Simulation summary

r2SCAN run on a-InGaZnO₄, O atom (bonded to 1 In, 1 Ga and 1 Zn at 1.82 to 2.10 Å) (the higher in coupling of 2 such), quenched sample no. 5, free of defects (remark: such values missed their lab check; a learned potential made the glass) finished: quadrupole coupling C_Q of ¹⁷O = 5.82 MHz, field-gradient asymmetry η = 0.60
B3LYP-D4/C-PCM with no outer waters run on [Ru(OH)₅(H₂O)]− in water, octahedral triplet, two unpaired electrons finished: shortest bond length from Ru to hydroxide = 1.947 Å, longest bond length from Ru to hydroxide = 1.995 Å, bond length from Ru to water = 2.201 Å
LDA run on polar orthorhombic (Pca21) HfO₂ with Sc on 6.25% of the cation sites and compensating vacancies on 1.56% of the O sites, uniform switching with polar-spacer interchange, (001) film, ε_biax = -3%, one quasirandom Hf₃₀Sc₂O₆₃ cell (remark: the same calculation in r2SCAN+rVV10 missed its lab check; real films switch at far lower fields) finished: intrinsic coercive field from the path's steepest slope (forward) = 14.6 MV/cm, intrinsic coercive field from the path's steepest slope (backward) = 13.7 MV/cm
HSE06 ΔSCF on r²SCAN+rVV10 geometries run on α-cristobalite SiO2(101) with 4.9 single silanols per nm², F atom (bonded to Si of the surface) of reacted PF5 (split into F4HOP (with OH from the slab, with no bond to the surface) and F (on Si)), coverage 0.61 per nm² (remark: its lab check passed, but had no case like this; other products may be lower) finished: core-level F 1s binding energy (from the vacuum level of the adsorbate-free surface, calibrated to one measured line) = 692.41 eV